First-principles data

Compound & Space group & Theory & Superconducting critical temperature Tc (isotropic Migdal–Eliashberg, r2SCAN) [K] \\
\hline
Al2 B4 Sc1 & Immm, orthorhombic & isotropic Eliashberg theory in r2SCAN & 0.0 \\
C1 N1 Ti2 & R-3m, rhombohedral & isotropic Eliashberg theory in r2SCAN & 2.0 \\
antiperovskite Ti3InC & Pm-3m & isotropic Eliashberg theory in r2SCAN & 0.0 \\
F1 Nb4 O5 Rb1 & P4/mmm, tetragonal & isotropic Eliashberg theory in r2SCAN & 0.0 \\
La1 Th2 & P-3m1, trigonal & isotropic Eliashberg theory in r2SCAN & 8.0 \\